Computed values

Within PET-MAD-S 1.6+D3(BJ) (machine-learned potential), Hg2 Mg1 Te4 Zn1 (P-4m2) (cell parameters taken from CdHg₂ZnTe₄) is found to have a bulk elastic modulus of 41 GPa.
I3 O1 W1 (C2/m) was studied in r2SCAN+rVV10, where its theoretical band gap equals 0.00 eV.
Within PET-OMat-S (machine-learned potential), Re1 V8 (I4/mmm) is found to have an arithmetic mean of the Voigt and Reuss shear moduli of 31.15 GPa, an E_VRH of 88.56 GPa, a stiffness matrix element C11 of 270.9 GPa, a stiffness matrix element C12 of 144.8 GPa, a stiffness matrix element C13 of 142.5 GPa and a stiffness matrix element C33 of 286.0 GPa.
open-framework silicon (Si24) (+1.6% [001] uniaxial strain, lateral dimensions fixed) was studied in MS0, where its hole eff. mass (directional harmonic avg.) equals 0.338 m₀, its energy relative to the unstrained structure equals 2.750 meV per atom and its longitudinal stress in uniaxial tension (+) or compression (−) equals 2.551 GPa. Experimentally, unstrained Si (Fd-3m) has a hole mass of 0.49 m_e (300 K).